## La3Mg7Sn4 (C2/m)
DFT-r2SCAN results
C44: 46.2 GPa
C55: 24.6 GPa
C66: 40.9 GPa
C15: -5.2 GPa
C25: 1.7 GPa
C35: -0.3 GPa

## Ca2PtCuAl4 (No. 38)
DFT-r2SCAN results
maximum ρλ over the transport axes: 18.0 ×10⁻¹⁶ Ω m²

## C8H24AsGaSi2 (P-1)
r²SCAN+rVV10 results
unsigned quadrupole coupling constant (QCC) of As: 51.2 MHz
highest nuclear quadrupole resonance frequency of arsenic: 27.7 MHz

## CuCrAsO6 (No. 102)
r²SCAN+U results
magnetic moment on the copper atom: 1.01 Bohr magnetons
magnetic moment on the chromium atom: -1.70 Bohr magnetons

## Na4Be(NH2)6 (No. 43)
DFT-r2SCAN results
enthalpy of formation: -0.5 eV/atom

## Sc2BiAs (No. 194)
DFT-r2SCAN results
bare plasma frequency ω_pl: 2.68 eV
rms band velocity at the Fermi level: 5.33 ×10⁵ m/s
ρ_0λ product: 38.0 ×10⁻¹⁶ Ω m²
lowest Drude plasma frequency: 2.14 eV
Drude plasma energy (maximum over directions): 2.91 eV
product of resistivity and electron mean free path along the most favourable axis: 32.5 ×10⁻¹⁶ Ω m²

## Sr3Al2SnSi (No. 44)
DFT-r2SCAN results
light transmittance τ_v of a 10 nm layer: 27 %
spectral width of the indefinite-permittivity range: 0.36 eV
average interband ε₂ between 800 and 2500 nm: 7.7

## Sc2Mg2InGa (No. 187)
DFT-r2SCAN results
L*: 72
a* (CIELAB colour): 8
CIE 1976 b* coordinate: 2
chroma (C*_ab): 8

## MgCo3Al2 (No. 123)
DFT-r2SCAN results
modulus of rigidity (G): 108 GPa
Young's modulus E: 249 GPa
Poisson's coefficient ν: 0.15
D_calc: 5.87 g/cm³
bulk modulus of elasticity: 116 GPa
universal anisotropy index (5G_V/G_R + K_V/K_R − 6): 0.42

## LaPd2Zn2 (I4/mmm)
DFT-r2SCAN results
lanthanum electric field gradient (V_zz): 7.38 ×10²¹ V/m²
asymmetry parameter η of the La EFG tensor: 0.00
unsigned quadrupole coupling constant (QCC) of La: 36.8 MHz
highest nuclear quadrupole resonance frequency of lanthanum: 7.88 MHz
palladium electric field gradient (V_zz): -6.91 ×10²¹ V/m²
asymmetry parameter η of the Pd EFG tensor: 0.00

## C7H5CuN5O3 (P-1)
r²SCAN+rVV10 results
C45: 6.1 GPa
C46: -8.4 GPa
C56: -5.2 GPa

## Ca2SnBiN (No. 123)
DFT-r2SCAN results
imaginary dielectric function ε_2 (interband only) at 3 eV: 9.1
imaginary dielectric function ε_2 (interband only) at 5 eV: 7.7

## Sc3HfC2Se2 (P3m1)
DFT-r2SCAN results
electronic density of states N(E_F) with SO coupling: 0.30 per eV per atom

## NdMo2SbO9 (No. 15)
DFT-r2SCAN results
C46: 1.1 GPa

## Sc3FeGa3Sn2 (P-62m)
DFT-r2SCAN results
remark: metallic, and in good metals electrons carry most of the heat
Pugh's ductility index (B/G): 1.63
longitudinal sound velocity: 4.89 km s⁻¹
shear sound velocity: 2.84 km s⁻¹
average sound velocity: 3.15 km s⁻¹
T_Debye: 350 K
lower limit of lattice thermal conductivity: 0.82 W m-1 K-1

## Rh2PdSn (No. 123)
DFT-HSE06 results
calculated band-gap energy: 0.0 eV